Within PET-OMAD-S (machine-learned potential), the (010) surface plane of Hf$_5$MgN$_6$ (space group C2/m) (9.5 Å thick film) is found to have a surface energy of 3.15 J/m2.
Within LDA, neutral Ag$_\text{K}$ in CoAgK$_2$H$_6$ (space group P$\bar{3}$m1) (30 atoms per supercell, pure elements as reference) (remark: doubtful: it includes the strain energy of another functional's geometry) is found to have a formation energy of 2.43 eV.
Within HSE06, the (001) surface plane of Ir$_2$MgO$_6$ (space group P4$_2$/mnm) (4.6 Å thick film) is found to have a work function of 5.16 eV.
Neutral Vac$_\text{I}$ (site 1 of 2) in NbCs$_2$ClI$_5$ (space group I4mm) (36-site supercell) was studied in r2SCAN, where its density of states within about 0.4 eV of the Fermi level equals 0.796 states/eV per atom.
PdSrSb (space group I4$_1$md) was studied in HSE06 (remark: doubtful: it includes the strain energy of another functional's geometry), where its formation energy equals -1.06 eV/atom.
AlFeMnNb (space group F$\bar{4}$3m) was studied in PBEsol, where its lattice constant a equals 5.886 Å.
Within vdW-DF-cx, the (001) surface plane of CoNbSi (space group P4/nmm) (6.2 Å thick film) (remark: doubtful: it includes the strain energy of another functional's geometry) is found to have a surface energy of 2.72 J/m2.
Neutral Vac$_\text{Ga}$ in Ga$_2$InRuSc$_4$ (space group R$\bar{3}$m) (32 atoms per supercell, pure elements as reference) was studied in PET-MAD-S 1.6 (machine-learned potential), where its formation energy equals 1.35 eV.
Sc$_2$Y$_2$La (space group P4/mbm) was studied in HSE06, where its density of states within about 0.2 eV of the Fermi level equals 0.903 states/eV per atom.
Within r2SCAN, Al$_\text{Be}$ (next to 10 Be, 1 Ni and 3 Zn) in ZnNiBe$_6$ (space group R$\bar{3}$m) (1/24 substitution) is found to have a density of states within about 0.4 eV of the Fermi level of 0.174 states/eV per atom.
The (100) surface plane of CuLa$_3$ (space group Imm2) (5.4 Å thick film) was studied in r2SCAN, where its work function equals 2.99 eV.
Neutral Vac$_\text{Th}$ in IrThSi$_3$ (space group I4mm) (25-site supercell) was studied in PBEsol, where its density of states within about 0.4 eV of the Fermi level equals 0.354 states/eV per atom.
Within HSE06, the (100) surface plane of Sb$_5$Se$_5$S$_2$ (space group C2/m) (19.7 Å thick film) (remark: doubtful: it includes the strain energy of another functional's geometry) is found to have a surface energy of 0.22 J/m2.
Neutral Vac$_\text{In}$ in SnIn$_2$Au$_6$ (space group C2/m) (27-site supercell) was studied in r2SCAN, where its density of states within about 0.4 eV of the Fermi level equals 0.301 states/eV per atom.
Within HSE06, Ga$_\text{Al}$ (next to 2 Al and 6 Au) in Al$_3$Au$_7$La$_2$ (space group P2/m) (1/6 substitution) is found to have a substitution energy of 0.25 eV.
Within PBEsol, a neutral Li interstitial in RbMgBO3 (space group P213) (24-atom cell, from the pure elements) is found to have a formation energy of 1.64 eV.
Within r2SCAN, Si$_\text{Al}$ in SnAlV$_6$ (space group Pm$\bar{3}$) (1/4 substitution) is found to have a substitution energy of -1.35 eV.
Within r2SCAN, O$_\text{N}$ (3-fold site) in SrN$_6$ (space group Fddd) (1/36 substitution) is found to have a lattice constant a of 6.101 Å, a lattice constant b of 11.55 Å, a lattice constant c of 11.80 Å, a mean distance from the doped site to its nearest neighbour of 1.315 Å and a change in volume per atom of -0.339 %.
Within HSE06, the (010) surface of TaNb2Mo3 (space group Amm2) (4.8 Å film) (remark: doubtful: it includes the strain energy of another functional's geometry) is found to have a surface energy of 3.17 J/m2.
Au$_3$PtZr$_2$Hf$_2$ (space group I4mm) was studied in r2SCAN+SOC, where its density of states within about 0.4 eV of the Fermi level equals 0.567 states/eV per atom and its energy of mixing from HfZrAu2 and HfZrPt2 in the P4mm structure equals 1.970 meV/atom.
Neutral Vac$_\text{Ag}$ (4-fold site) in InAg$_5$F$_8$ (space group I$\bar{4}$) (28-site supercell) was studied in HSE06 (remark: doubtful), where its computed widest gap near the Fermi level equals 2.178 eV.
Within PET-MAD-S 1.6 (machine-learned potential), neutral Vac$_\text{Ag}$ (next to 8 Ag, 3 Mg and 1 Y) in Ag$_6$YMg (space group C2/m) (32 atoms per supercell, pure elements as reference) is found to have a formation energy of 0.82 eV.
Fe$_2$RuBa$_3$O$_9$ (space group P$\bar{3}$m1) was studied in HSEsol, where its magnetic moment equals 0.80 μB/atom.
Within PBEsol, Mg4ZnSe5 (space group I-4m2) is found to have a hole mass (harmonic mean over directions) of 0.491 m_e, a shear modulus (Hill average) of 16.95 GPa, a Young's modulus (Hill average) of 45.77 GPa, an elastic constant C11 of 80.01 GPa and an elastic constant C12 of 28.07 GPa.
Within PBEsol, C$_\text{Se}$ in chalcopyrite AlAgSe$_2$ (1/16 substitution) is found to have a substitution energy of 4.26 eV.
Neutral Vac$_\text{Sb}$ (site 3 of 4) in Al$_7$As$_3$Sb$_4$ (space group R3m) (42-site supercell) was studied in HSE06, where its computed gap between filled and empty levels equals 0.000 eV.
The (010) surface of La2SnO5 (space group Pbam) (9.7 Å film) was studied in r2SCAN+rVV10, where its computed band gap equals 2.82 eV.
TiAgAl2 (space group I-4m2) was studied in PBEsol, where its computed band gap equals 0.00 eV.
Ta14WMo (space group P4/mmm) was studied in r2SCAN+SOC, where its density of states within about 0.4 eV of the Fermi level equals 1.182 states/eV per atom.
Within HISS, the (001) surface of RuIr (space group Pmma) (18.8 Å film) (remark: doubtful: it includes the strain energy of another functional's geometry) is found to have a surface energy of 3.20 J/m2.
The (10-10) surface of Ca3Mg3In2 (space group P-62m) (13.9 Å film) was studied in r2SCAN, where its surface energy equals 0.86 J/m2.
SrCa3Sn4O12 (space group Pm) was studied in HSE06, where its computed widest gap near the Fermi level equals 4.025 eV and its computed gap between filled and empty levels equals 4.025 eV.